First-principles data

Crystal, Symmetry, System, Functional, Calculated band gap Eg [eV], observed
orthorhombic NaHCl2, Pnnm, uniaxial strain ∥ [010]: +1.5%, HSE, 6.86, -
tetragonal MnW2Ti, P4/nmm, -1.2% biaxial strain parallel to (001), r²SCAN, 0.00, -
orthorhombic PdGe2, Cmce, uniaxial strain ∥ [001]: +4.5%, SG4, 0.00, -
tetragonal Pb3MgS2SeTe, I4mm, -, MS1, 0.92, -
monoclinic C4H4P8, P21/c, -, HSE06+D3(BJ), 0.00, -
tetragonal VTl2SCl5, I4mm, -, GGA-PBEsol, 0.51, -
triclinic SrPS4, P-1, -, r²SCAN, 2.27, -
tetragonal TaZrScO6, P42nm, sheared by +2.25% between the [001] and [110] axes, HSE, 4.89, -
beta-lead monoxide, -, uniaxial strain ∥ [010]: +2%, DFT-LDA, 1.97, "unstrained PbO (orthorhombic, Pbcm): band gap 2.7 eV (indirect)"
monoclinic tungsten diarsenide, C2/m, +1.2% biaxial strain parallel to (100), GGA-PBEsol, 0.00, -
monoclinic TiCuTlSe3, P21/m, -, r²SCAN, 0.36, -
tetragonal InNiLa2Mg, P4/mmm, sheared by +4.5% between the [110] and [001] axes, HSE, 0.00, -